r²SCAN+rVV10 predicts that 1T-VTe₂ in P3̄m1 has a density of states within about 0.2 eV of the Fermi energy of 0.743 states/eV per atom, a mean Fermi velocity ⟨v_F⟩ of 2.447 10⁵ m/s, a spin polarization around the Fermi energy of 73.65 % and a largest on-site spin moment of 1.614 Bohr magnetons.

LDA predicts that Pd₂Al in P6₃/mmc has a density of states within about 0.2 eV of the Fermi energy of 0.276 states/eV per atom.

PBEsol predicts that Ni₃Cu₃Ga₂ in Pmmm (under biaxial strain of +1.5% in the (010) plane) has a density of states within about 0.2 eV of the Fermi energy of 0.326 states/eV per atom, an elastic strain energy of 3.108 meV/atom and an average in-plane stress (σ_xx + σ_yy)/2 (tensile > 0) of 2.939 GPa.

PBEsol gives PtPd3Ni4 in I4/mmm a density of states within about 0.2 eV of the Fermi energy of 1.570 states/eV per atom, a spin polarization around the Fermi energy of -68.61 %, an arithmetic mean of the Voigt and Reuss shear moduli of 88.99 GPa, an aggregate Young's modulus Y (VRH) of 235.3 GPa, an elastic modulus C11 of 309.6 GPa and an elastic modulus C12 of 169.3 GPa.

r²SCAN gives Fe5Co2Pt in R3m (on the lattice of Fe5Co2Ni) a density of states within about 0.2 eV of the Fermi energy of 0.564 states/eV per atom, a spin polarization around the Fermi energy of -55.66 % and a largest on-site spin moment of 2.999 Bohr magnetons.

BEEF-vdW predicts that RhSn in Pm3̄m has a density of states within about 0.2 eV of the Fermi energy of 0.924 states/eV per atom, a mean Fermi velocity ⟨v_F⟩ of 4.071 10⁵ m/s and a structural energy difference relative to the P213 form of 123.0 meV/atom.

PBEsol gives Ti₆RuRh in I4/mmm (cell parameters taken from Zr₆RuRh) a density of states within about 0.2 eV of the Fermi energy of 1.614 states/eV per atom, an arithmetic mean of the Voigt and Reuss shear moduli of 29.62 GPa, an aggregate Young's modulus Y (VRH) of 73.23 GPa, an elastic modulus C11 of 94.28 GPa, an elastic modulus C12 of 37.39 GPa and an elastic modulus C13 of 22.94 GPa.

PBEsol predicts that OsPt₄Ni₃ in I4/mmm has a density of states within about 0.2 eV of the Fermi energy of 1.557 states/eV per atom, a spin polarization around the Fermi energy of -28.54 %, an arithmetic mean of the Voigt and Reuss shear moduli of 118.2 GPa, an aggregate Young's modulus Y (VRH) of 310.3 GPa, an elastic modulus C11 of 393.0 GPa and an elastic modulus C12 of 239.5 GPa.

MS-PBEl gives hexagonal NbB₂ a density of states within about 0.2 eV of the Fermi energy of 0.334 states/eV per atom and a mean Fermi velocity ⟨v_F⟩ of 8.489 10⁵ m/s.

r²SCAN predicts that Sc₂TiInO₆ in R3 (pressure: 4 GPa) has a density of states within about 0.2 eV of the Fermi energy of 0.348 states/eV per atom, a spin polarization around the Fermi energy of 100 % and a largest on-site spin moment of 0.779 Bohr magnetons.

PBEsol gives NbAg₅Zn₄ in P4/mmm a density of states within about 0.2 eV of the Fermi energy of 0.403 states/eV per atom.

SCAN+rVV10 gives AgTlO2 in R-3m (+3.6% biaxial strain in the (11-20) plane) a density of states within about 0.2 eV of the Fermi energy of 0.198 states/eV per atom and a mean Fermi velocity ⟨v_F⟩ of 2.336 10⁵ m/s.

BEEF-vdW gives InGaTe₃ in R3m a density of states within about 0.2 eV of the Fermi energy of 0.377 states/eV per atom.

SG4 gives HfNi₂Al₅ in I4/mmm a density of states within about 0.2 eV of the Fermi energy of 0.305 states/eV per atom.

SCAN predicts that Pt7Pb in Fm-3m (on the lattice of Pt7Ge) has a density of states within about 0.2 eV of the Fermi energy of 0.958 states/eV per atom.

PBEsol gives IrMn3Ag2 in Pm (-3% biaxial strain in the (001) plane, other dimensions held) a density of states within about 0.2 eV of the Fermi energy of 0.741 states/eV per atom, a spin polarization around the Fermi energy of 2.39 %, a largest on-site spin moment of 3.450 Bohr magnetons, an elastic strain energy of 26.51 meV/atom and an average in-plane stress (σ_xx + σ_yy)/2 (tensile > 0) of -10.50 GPa.

r²SCAN gives ScTiIr2 in P4/mmm (on the lattice of ScTiNi2) a density of states within about 0.2 eV of the Fermi energy of 0.726 states/eV per atom and a mean Fermi velocity ⟨v_F⟩ of 3.784 10⁵ m/s.

r²SCAN predicts that ZrIr₃Ge₂Si₂ in Pm has a density of states within about 0.2 eV of the Fermi energy of 0.412 states/eV per atom.

LDA predicts that Rh₃CuAl₂ in P3m1 has a density of states within about 0.2 eV of the Fermi energy of 0.566 states/eV per atom.

PBEsol predicts that Zr₃In₂Ga in P4/mmm has a density of states within about 0.2 eV of the Fermi energy of 0.713 states/eV per atom, an arithmetic mean of the Voigt and Reuss shear moduli of 54.40 GPa, an aggregate Young's modulus Y (VRH) of 139.8 GPa, an elastic modulus C11 of 176.7 GPa, an elastic modulus C12 of 64.69 GPa and an elastic modulus C13 of 81.80 GPa.

MS2 gives MoNi₂Ga in P4/mmm a density of states within about 0.2 eV of the Fermi energy of 0.780 states/eV per atom and a mean Fermi velocity ⟨v_F⟩ of 3.898 10⁵ m/s.

r²SCAN predicts that Ru₃Co₂ in I4/mmm (remark: doubtful: it relaxed to a cell whose proportions differ from the given one's by over 8%) has a density of states within about 0.2 eV of the Fermi energy of 0.972 states/eV per atom, a spin polarization around the Fermi energy of -21.36 %, a largest on-site spin moment of 2.055 Bohr magnetons and an orbital moment m_orb of the most strongly magnetic element of 0.075 Bohr magnetons.

vdW-DF-C09 gives Ti₆In₂N in P3̄m1 a density of states within about 0.2 eV of the Fermi energy of 1.218 states/eV per atom.

r²SCAN predicts that ordered PtSi₀.₂₅Ge₀.₇₅ in Pmm2 has a density of states within about 0.2 eV of the Fermi energy of 0.778 states/eV per atom.